| formula | space group | theory | result |
|---|---|---|---|
| Al₂CuPd₆ | P4₂/mnm, tetragonal | r2SCAN | plasma frequency 5.32 eV; rms Fermi velocity 6.33 ×10⁵ m/s; resistivity times mean free path 11.7 ×10⁻¹⁶ Ω m²; lowest plasma frequency 5.14 eV; highest plasma frequency 5.40 eV; resistivity times mean free path along best axis 11.5 ×10⁻¹⁶ Ω m² |
| W₅O₁₉P₂ | P2₁, monoclinic | r2SCAN+U | magnetisation 0.008 T; spin polarisation at Fermi level 18 % |
| Os₂ScK₃O₉ | P-3m1, trigonal | r2SCAN | states at the Fermi level 0.26 per eV per atom |
| ScMgB | P-3m1 | r2SCAN | states at the Fermi level per eV per atom of its element (Sc 3d) 1.32; states at the Fermi level per eV per atom of its element (B 2p) 0.13 |